Simulation summary

Task: estimate the r2SCAN result for L12 TiZn3 (space group Pm-3m).
Answer: maximum on-site magnetic moment 0.70 Bohr magnetons, magnetic polarization J 0.00 T, modulus of the electron spin polarization P(EF) 0.00 % and FM stabilisation energy against the most favourable competing order -26 meV per magnetic atom

Task: estimate the r2SCAN result for Ga₃Zr₂ (space group Fdd2, no. 43).
Answer: ΔHf -0.7 eV atom⁻¹

Q: What does the Bethe-Salpeter equation for an X-ray absorption spectrum (on r2SCAN's bands) give for cesium dichloroiodate (space group R3̄m, no. 166)?
A: The BSE-calculated cross-section σ at the first peak of the chlorine K-edge NEXAFS spectrum is 0.22 Mb.

Q: What does HSE06 give for AgZn2GaO4 (space group I-42m)?
A: The theoretical direct gap Eg^dir is 1.91 eV.